DFT results

HSE06 hybrid DFT gives Ge_Se in cubic ordered Mg0.125Zn0.875Se (F-43m) (ordered-alloy host, Wyckoff position 16e, coordinated by 4 Zn atoms (mean bond length 2.47 Å)) a distance from the Ge atom to its nearest neighbour, Zn (charge 0) of 2.39 Å, a displacement of the Ge atom from the lattice site (charge 0) of 0.12 Å, a distance from the Ge atom to its nearest neighbour, Zn (charge -1) of 2.37 Å, a displacement of the Ge atom from the lattice site (charge -1) of 0.09 Å, a distance from the Ge atom to its nearest neighbour, Zn (charge -2) of 2.34 Å and a displacement of the Ge atom from the lattice site (charge -2) of 0.03 Å.